formula & space group & system & functional & remark & mean distance from C to 3 In neighbours (for the defect's C) [Å] & net spin moment [μB] \\
\hline
zinc-blende InP & F-43m & C on P's site next to Cd on In's site, charge -1, C3v symmetry & r²SCAN & may depend on the cell's size and k-points & 2.225 & 1 \\